DFT results

[DFT (PBE)] NbWN2Br2 (P-6m2, no. 187): average DOS within approximately ±0.2 eV of the Fermi level = 0.737 states/eV per atom
[PBE+D3(BJ)] HfSnSe3Te (Cm, no. 8), (100) plane strained biaxially by +1%: average DOS within approximately ±0.2 eV of the Fermi level = 0.328 states/eV per atom, mean biaxial stress (tension positive) = 0.896 GPa
[AM05] TaWMo2C4 (P-6m2, no. 187), uniaxially strained by -3% along [1-100]: average DOS within approximately ±0.2 eV of the Fermi level = 0.301 states/eV per atom
[DFT (PBE)] Y2PICl2 (Pmmm, no. 47): average DOS within approximately ±0.2 eV of the Fermi level = 0.231 states/eV per atom
[DFT (PBEsol)] ordered Sr0.5Ca0.5Cd2Bi2 (P2/m, no. 10) (remark: doubtful: the average over energy may be far from the value at the Fermi level itself, and can even change the other way): average DOS within approximately ±0.2 eV of the Fermi level = 0.047 states/eV per atom
[LAK] RuFe (R-3m) (remark: not the ground state): average DOS within approximately ±0.2 eV of the Fermi level = 1.079 states/eV per atom, Fermi velocity averaged over the Fermi surface = 3.262 10⁵ m/s, spin polarization near the Fermi level = -0.06 %, max. atomic spin moment ms = 3.130 μB
[DFT (PBE)] Zr2V (P-6m2, no. 187): average DOS within approximately ±0.2 eV of the Fermi level = 1.310 states/eV per atom
[DFT-LDA] IrPdSi2 (Pmn21): average DOS within approximately ±0.2 eV of the Fermi level = 0.185 states/eV per atom